Simulation summary

1. 4H-SiC, Si_C–Ti_Si, 4H polytype, charge +3, spin 1/2, on the quasi-cubic site of C and the quasi-cubic site of Si, about Cs symmetry, nucleus: Si with 4 C at 1.88 to 1.91 Å, 5.08 Å from the atom with the most spin, mean of 2 alike: PBEsol on HSE06 geometries (remark: the ground state is unsure; the isotropic part lacks core polarization) ²⁹Si isotropic hf coupling (Axx + Ayy + Azz)/3 -13.0 MHz, anisotropic ²⁹Si hyperfine constant b (A∥ = a + 2b) -2.32 MHz